{"compound": "Rb4AsBr3", "space_group": "P21", "method": "diffusion Monte Carlo on cohesion (with LDA's fixed nodes)", "DMC cohesive energy [eV/atom]": 2.92}